Computed values

evGW0 gives orthorhombic SnMg2GeN4 (Pmn21, orthorhombic) a calculated E_gap of 3.28 eV.

a search for surface states (r2SCAN+rVV10) gives tetragonal GaZn2CuTe4 (I-42m, tetragonal) (remark: may differ on a face or cut of like energy) a calculated extent of unoccupied surface states into the band gap of 0.00 eV, a calculated energy by which filled surface states extend into the bandgap of 0.00 eV and a calculated portion of the bandgap spanned by surface states of 0.00 eV.